DFT results

Formula & System & Method & Remark & Result \\
\hline
Si(100)-(2×1), with one F on each dimer atom & etch step (*Si)2CF2 + HF(g) → (*Si)CHF2 + *SiF (HF breaking the C-Si back bond; once the site has reacted with 1 F2; C in place of the reacting Si atom), 1.18 nm² cell & transition-state theory on rev-vdW-DF2//r2SCAN+rVV10 & r2SCAN+rVV10 missed its lab check on barriers & log₁₀ of the barrier-crossing rate (s⁻¹ per free site) from the gas phase at 25 °C and 1 Torr -24.7; log₁₀ of the barrier-crossing rate (s⁻¹ per free site) from the gas phase at 250 °C and 1 Torr -12.8; log₁₀ of the barrier-crossing rate (s⁻¹ per free site) from the gas phase at 600 °C and 1 Torr -6.3; log10 of the rate constant in s⁻¹ for reaction from the adsorbed state at 25 °C -18.9; log10 of the rate constant in s⁻¹ for reaction from the adsorbed state at 250 °C -5.5 \\
clean Si(001)-(2×1) & reaction SiH4(g) → SiH3* + H* (dissociative adsorption) at neighbouring atoms of two dimers in one row (bare Ge and bare Ge), 2.36 nm² cell & transition-state theory on rev-vdW-DF2//r2SCAN+rVV10 & r2SCAN+rVV10 missed its lab check on barriers; a state with two lone dangling bonds may have a lower, spin-polarized form & log10 r (r in s⁻¹ per free site), from the gas phase at 1 Torr and 400 °C 0.8; log10 r (r in s⁻¹ per free site), from the gas phase at 1 Torr and 600 °C 1.3; log10 r (r in s⁻¹ per free site), from the gas phase at 1 Torr and 800 °C 1.7; log10 r (r in s⁻¹ per free site), from the gas phase at 1 Torr and 1000 °C 2.0; log10 of the rate constant in s⁻¹ from the adsorbed state at 400 °C 8.0; log10 of the rate constant in s⁻¹ from the adsorbed state at 600 °C 8.9 \\
amorphous SiO$_{2}$ surface bearing 4.1 OH per square nanometer & etch step (*O)2SiF2 + CH3F(g) → (*O)SiF3 + *OCH3 (CH3F breaking the Si-O back bond; once the site has reacted with 1 HF), at the Si that starts bonded to F at 1.57, F at 1.58, O at 1.60 and O at 1.61 Å, whose 1.61 Å bond breaks, 1.45 nm² cell & transition-state theory on rev-vdW-DF2//r2SCAN+rVV10 & r2SCAN+rVV10 missed its lab check on barriers; one patch of a glass that a learned potential made; one site of one small amorphous model; the surface is metastable, as it has a lower form & log₁₀ of the barrier-crossing rate (s⁻¹ per free site) from the gas phase at 25 °C and 1 Torr -29.8; log₁₀ of the barrier-crossing rate (s⁻¹ per free site) from the gas phase at 250 °C and 1 Torr -16.3; log₁₀ of the barrier-crossing rate (s⁻¹ per free site) from the gas phase at 600 °C and 1 Torr -8.9; log10 of the rate constant in s⁻¹ for reaction from the adsorbed state at 25 °C -24.8; log10 of the rate constant in s⁻¹ for reaction from the adsorbed state at 250 °C -9.3; log10 of the rate constant in s⁻¹ for reaction from the adsorbed state at 600 °C -1.0 \\